Calculated properties

## Sn(NMe2)4 adsorbed on fluorinated bixbyite Y2O3(111), with 3.1 bridging F per nm², molecular adsorption, coverage 0.52 nm⁻²
r²SCAN+rVV10 results
d_min(N_ads-Y_surf): 2.58 Å
d_min(Sn_ads-O_surf): 2.17 Å
largest change in tin-nitrogen bond length on adsorption: 0.121 Å
largest change in carbon-nitrogen bond length on adsorption: 0.022 Å
largest change in carbon-hydrogen bond length on adsorption: -0.017 Å